First-principles data

According to optB88-vdW//r²SCAN+rVV10, the reaction GaMe3 → GaMe2* + Me* (GaMe3 = trimethylgallium) at a full inhibitor layer of butanethiol (bound by BuSH → C4H9S* + ½ H2; 5.9 per nm²), less one molecule per cell, on bare Mo(110) surface (surface cell area 1.54 nm²) (remark: not checked against measurements) has a reaction energy (from the separated reactants to the adsorbed products) of -0.67 eV. At the rev-vdW-DF2//r²SCAN+rVV10 level, the reaction O-H* + HfCpCl3 → O-Hf(C5H5)Cl2* + HCl (HfCpCl3 = trichloro(cyclopentadienyl)hafnium) at a full inhibitor layer of acetic acid (bound by AcOH + OH* → C2H3O2* + H2O; 3.4 per nm²) on amorphous SiO2 with 4.1 OH/nm² (surface cell area 1.45 nm²) (remark: not checked against measurements; one patch of a glass that a learned potential made; the separated products may be too high; the slab has a lower form) shows a reaction energy (from the separated reactants to the separated products) of 0.43 eV. According to RPBE//rev-vdW-DF2, the step Si2H6* + Br* → SiH3SiH2* + HBr* on the Si-terminated (111) facet of the C54 phase of TiSi2 (remark: not checked against measurements) has a reaction energy (each species adsorbed separately) of 0.65 eV. At the optB88-vdW//rev-vdW-DF2 level, SiH(CH3)2* → Si(CH3)2* + H* on Ir(111) (remark: not checked against measurements) shows a reaction energy (each species adsorbed separately) of -1.00 eV. According to r²SCAN+rVV10//rev-vdW-DF2, the reaction hfac* + N2H4* → Hhfac* + NH2NH* on Rh(211) (Hhfac: hexafluoroacetylacetone (enol), hfac: hexafluoroacetylacetonate) (remark: not checked against measurements; the slab's lower magnetic state isn't used) has a reaction energy (each species adsorbed separately) of -0.20 eV. At the RPBE//rev-vdW-DF2 level, dissociation of adsorbed cyclo[CH2CH2CH2CH2CHCH] into cyclo[CH2CH2CH2CHCHCH]* and H* on Ru(10-15) (remark: not checked against measurements) shows a reaction energy (each species adsorbed separately) of -0.50 eV. According to optB88-vdW//rev-vdW-DF2, the transfer of one oxygen atom from adsorbed CuO(acac) to the Cu(111) surface to leave adsorbed Cu(acac) (acac: acetylacetonate) (remark: this method puts whole depositions too far uphill) has a reaction energy (each species adsorbed separately) of 0.21 eV. At the rev-vdW-DF2//r²SCAN+rVV10 level, the reaction Hhfac → hfac* + H* (by O-H scission, with the H going to the surface's N; Hhfac = hexafluoroacetylacetone (enol)) on clean (100) surface of TiN (surface cell area 1.16 nm²) (remark: not checked against measurements) shows a reaction energy (from the separated reactants to the adsorbed products) of -2.24 eV. At the RPBE//r²SCAN+rVV10 level, the reaction GeH3* + H* → GeH2* + H2(g) (elimination from an adsorbed fragment; the group's H leaves with the other site's H) at two bonded surface atoms (Si-GeH3 and Si-H) on Si(110) surface with its remaining dangling bonds terminated by H (1.25 nm² supercell) (remark: not checked against measurements) shows a reaction energy (to the separated products, at the best site found) of 1.29 eV. According to HSE06-D3(BJ)//r²SCAN+rVV10, the reaction MoCl5 → MoCl4* + Cl* at a full inhibitor layer of acetic acid (bound by AcOH + OH* → C2H3O2* + H2O; 5.4 per nm²), less one molecule per cell, on amorphous Al2O3 with 7.2 OH per nm² (1.11 nm² cell) (remark: not checked against measurements; one patch of a glass that a learned potential made; the reference layer relaxed to a lower form; the slab has a lower form) has a reaction energy (from the separated reactants to the adsorbed products) of 1.14 eV. At the r²SCAN+rVV10//rev-vdW-DF2 level, the reaction AlH2(acac)* → AlH2* + acac* on Al/Rh-terminated RhAl(110) (acac: acetylacetonate) (remark: this method puts whole depositions too far uphill) shows a reaction energy (each species adsorbed separately) of 1.64 eV. At the RPBE//rev-vdW-DF2 level, P2(a) → 2 P(a), NiSi(111), Ni/Si termination (remark: not checked against measurements) shows a reaction energy (each species adsorbed separately) of -0.58 eV. At the RPBE//r²SCAN+rVV10 level, the ligand transfer F* + Si(CH3)4 → CH3* + SiF(CH3)3, which hands CH3 to a top Zr atom (originally bonded to 5 F and 3 O) on fluorine-terminated m-ZrO2(-111) with a F surface density of 18.0 nm⁻² (1.33 nm² supercell) (remark: not checked against measurements; other bonds change too; the product has a lower form; the starting site has a lower form; the surface is metastable, as it has a lower form) shows a reaction energy (from the separated reactants to the separated products) of 1.46 eV and a desorption energy of the gaseous product of -0.49 eV. According to optB88-vdW//rev-vdW-DF2, the reaction CH3Br* → CH3* + Br* on Si-terminated Mo3Si(110) (remark: not checked against measurements) has a reaction energy (each species adsorbed separately) of -1.26 eV. According to HSE06-D3(BJ)//r²SCAN+rVV10, the reaction GeH3* + H* → GeH2* + H2(g) (elimination from an adsorbed fragment; the group's H leaves with the other site's H) at the two atoms of one dimer (Ge-GeH3 and Ge-H) on otherwise H-covered Ge(001)-2×1 (2.56 nm² cell) (remark: not checked against measurements) has a reaction energy (to the separated products, at the best site found) of 1.17 eV. According to ωB97M-V//r²SCAN+rVV10, the reaction [C4H9S]* + Hf(NMe2)4 → NMe2* + [C4H9S]Hf(NMe2)3 (Hf(NMe2)4 = tetrakis(dimethylamido)hafnium) at a full inhibitor layer of butanethiol (bound by BuSH + OH* → C4H9S* + H2O; 3.3 per nm²), less one molecule per cell, on amorphous HfO2 with 6.7 OH/nm² (surface cell area 1.19 nm²) (remark: not checked against measurements; one patch of a glass that a learned potential made; other bonds change too) has a reaction energy (from the separated reactants to the separated products) of 0.49 eV.